DFT results

trigonal GaAl2SbP2 [P3m1, trigonal] / WC / energy of formation: -0.3 eV per atom
antiperovskite Ca3GeN / PET-OMat-S (machine-learned potential) / energy of formation: -0.8 eV per atom
hexagonal NbMo3N4 [P-6m2, hexagonal] / MACE-MPA-0 (machine-learned potential) / energy of formation: -0.5 eV per atom
WGeSi [P4/nmm] / PET-OMat-S (machine-learned potential) / energy of formation: -0.1 eV per atom
cubic Nb6InSn [Pm-3, cubic] / MS2 / energy of formation: -0.2 eV per atom
tetragonal ordered Cd0.5Hg0.5S [P-4m2, tetragonal] / DFT-LDA / energy of formation: -0.5 eV per atom
cubic SnIn2 [Fm-3m, cubic] / PET-OMAD-S (machine-learned potential) / energy of formation: 0.1 eV per atom
rock-salt cadmium sulfide [Fm-3m, cubic] / PET-OMat-S (machine-learned potential) / energy of formation: -0.5 eV per atom [experiment: CdS (greenockite, P63mc): formation enthalpy -161.9 kJ/mol, or -0.839 eV/atom (298.15 K)]
K2HgO2 [I4/mmm] / r²SCAN / energy of formation: -1.2 eV per atom
A15 V3Ge / LAK (remark: doubtful: it includes the strain energy of another functional's geometry) / energy of formation: -0.3 eV per atom [experiment: formation enthalpy -141.2 kJ/mol (cubic, 298 K)]
cubic CuNi2Si [Fm-3m, cubic] / SevenNet-0 (machine-learned potential) / energy of formation: -0.3 eV per atom
LaIn2 [P63/mmc] / DFT-LDA / energy of formation: -0.6 eV per atom